Simulation summary

- Mo(CH$_{2}$CHCH$_{2}$)* → Mo* + CH$_{2}$CHCH$_{2}$* on the Mo(110) surface: harmonic transition-state theory on RPBE//rev-vdW-DF2 log10 k$_{f}$(200 °C) in s⁻¹ 7.0, log10 k$_{f}$(300 °C) in s⁻¹ 8.0, log10 k$_{f}$(400 °C) in s⁻¹ 8.6, log10 of the reverse rate constant in s⁻¹ at 300 °C, per site at unit coverages 6.2
- reaction Ru(PhEt)* + O* → Ru* + cyclo[C(CH2CH3)(O)CHCHCHCHCH]* on Ru(0001), PhEt: ethylbenzene: harmonic transition-state theory on r2SCAN+rVV10//rev-vdW-DF2 (remark: the same calculation in rev-vdW-DF2 missed its lab check on barriers; only an estimate, as no saddle converged) log₁₀(k$_{1}$/s⁻¹), forward step, per site with θ = 1 for each adsorbed reactant, T = 200 °C -11.4, log₁₀(k$_{1}$/s⁻¹), forward step, per site with θ = 1 for each adsorbed reactant, T = 300 °C -7.4, log₁₀(k$_{1}$/s⁻¹), forward step, per site with θ = 1 for each adsorbed reactant, T = 400 °C -4.7, log10 of the reverse rate constant in s⁻¹ at 300 °C, per site at unit coverages 3.1